{"compound": "RhCl(CO)2 adsorbed on Al/Rh-terminated RhAl(110) precovered with 15.8 Rh per nm²", "system": "1.01 nm² cell", "method": "rev-vdW-DF2", "remark": "this method missed its lab check on clean surfaces; the surface itself rearranges", "adsorption energy (negative if bound) [eV]": -4.02}
{"compound": "SiH3(NMe2) adsorbed on α-quartz SiO2(0001) with 9.7 F per nm²", "system": "molecularly adsorbed at 0.70 per nm²", "method": "RPBE-D3//r2SCAN+rVV10", "remark": "not checked against measurements", "adsorption energy (negative if bound) [eV]": -0.26}
{"compound": "aniline adsorbed on chlorinated α-Al2O3(0001), with 5.1 terminal Cl and 5.1 bridging OH per nm²", "system": "molecularly adsorbed at 0.73 per nm²", "method": "r2SCAN+rVV10 in VASP", "remark": "not checked against measurements; distant slab atoms move, so it may depend on the cell's size; at best metastable, as a reacted form is lower in r2SCAN+rVV10", "adsorption energy (negative if bound) [eV]": -0.88}
{"compound": "MoF₆ adsorbed on hydroxylated m-HfO₂(001), 7.6 bridging OH nm⁻²", "system": "molecularly adsorbed at 0.95 per nm²", "method": "RPA+rSE@PBEsol//r2SCAN+rVV10", "remark": "not checked against measurements; at best metastable, as a reacted form is lower in r2SCAN+rVV10", "adsorption energy (negative if bound) [eV]": -1.43}
{"compound": "C₆H₆-precovered Mo(110) (1.7 C₆H₆ per nm²) with adsorbed HI", "system": "in-plane cell area 1.75 nm²", "method": "optB88-vdW//rev-vdW-DF2", "remark": "the same calculation in rev-vdW-DF2 missed its lab check on clean surfaces", "adsorption energy (negative if bound) [eV]": -0.90}
{"compound": "Ti(NMe2)4 adsorbed on bare hexagonal La2O3(0001)", "system": "molecularly adsorbed at 0.83 per nm²", "method": "rev-vdW-DF2//r2SCAN+rVV10", "remark": "not checked against measurements", "adsorption energy (negative if bound) [eV]": -1.57}
{"compound": "Si₂H₆* on Si-terminated tetragonal WSi₂(112) precovered with 14.5 Si*/nm²", "system": "in-plane cell area 1.24 nm²", "method": "RPBE//rev-vdW-DF2", "remark": "the same calculation in rev-vdW-DF2 missed its lab check on clean surfaces; the surface itself rearranges; the layer rearranges into a lower form than its reference; an adsorbed state may be short-lived; the search may have missed a lower arrangement of the layer", "adsorption energy (negative if bound) [eV]": 0.02, "change in adsorption energy from the clean surface (positive if weaker) [eV]": -0.18}
{"compound": "Ru(dmbd)(CO)3 adsorbed on Al-terminated RuAl(100) precovered with 16.1 H per nm²", "system": "1.61 nm² cell, dmbd: 2,3-dimethylbutadiene", "method": "optB88-vdW//rev-vdW-DF2", "remark": "the same calculation in rev-vdW-DF2 missed its lab check on clean surfaces", "adsorption energy (negative if bound) [eV]": -2.48, "change in adsorption energy from the clean surface (positive if weaker) [eV]": -1.04}